Computed values

[HSE06] monoclinic Sr2Zr3O8 (strontium zirconium oxide) (space group C2/m, monoclinic), pressure: 4 GPa: electron effective mass = 1.17 m₀
[TASK] Ti6Al2O (space group P-3m1), at 9 GPa: reflectivity at 589 nm = 54.18 %, index of refraction n for 589 nm light = 3.242, extinction coefficient at 589 nm = 3.210, index of refraction n for 193 nm light = 1.475, extinction coefficient at 193 nm = 2.033
[r2SCAN] YPt2Sn (space group P63/mmc), -1.5% uniaxial strain along [1-100]: mean density of states in a window of roughly ±0.2 eV centred on E_F = 0.410 states/eV per atom, strain energy E_s = 2.108 meV/atom, longitudinal stress in uniaxial tension (+) or compression (−) = -2.311 GPa
[mTASK] monoclinic Y2ScAlN4 (yttrium scandium aluminum nitride) (space group C2/m, monoclinic): electron effective mass = 0.31 m₀